r2SCAN meta-GGA run on La2CuS4 (No. 11) finished: mean Bader basin volume (La) = 20.4 Å³, mean Bader basin volume (Cu) = 12.2 Å³, mean Bader basin volume (S) = 25.3 Å³